Calculations on a surface O atom (bonded to 5 Al; 2.2 Å below the adsorbate-free surface's top heavy atom; one of 2 alike) beside reacted CF3COOH (split into C2F3O2 (on Al) and H (on O)) on clean (0001) face of Al2O3 in the alpha phase (coverage 0.73 per nm²) with PBEsol ΔSCF on r2SCAN+rVV10 geometries (remark: its lab check passed, but had no case like this; other products may be lower) yield a core-level O 1s binding energy (from the vacuum level of the adsorbate-free surface, calibrated to one measured line) of 535.87 eV and a core-level O 1s binding-energy shift (relative to the substrate's own line) of 0.40 eV.
With r2SCAN-D4/SMD//B3LYP-D4 with 12 explicit outer waters, we obtain for the reaction [In(HO2)(H2O)5]²⁺ ⇌ [In(HO2)(OH)(H2O)4]⁺ + H⁺ in aqueous solution (ligand, in any protonation state: peroxide) (remark: the same calculation in ωB97M-V/SMD missed its lab check; the method's mean absolute error on like measurements is 2.6 log units) a pKa at 25 °C of 3.0.
With ωB97X-D3(BJ), we obtain for gaseous MoO2Cl(OEt)⁻ (doublet, anion of: chloro(ethoxo)dioxomolybdenum) a largest O-Mo-O angle of 116 degrees.
Calculations on a Cl atom (bonded to Ga) of intact adsorbed GaCl3 on bare amorphous InGaZnO4 substrate (coverage 0.86 per nm²) with r2SCAN on r2SCAN+rVV10 geometries (remark: one small patch, and a learned potential made the glass; partly dissociated, with a bond stretched by over 18%) yield a Bader charge of Cl (ground state) of -0.57 e, a Bader charge of Cl (with the core hole, counting its charge) of 0.12 e and an adsorbate's gain of Bader electrons with the core hole (which overstates the charge transfer) of 0.20.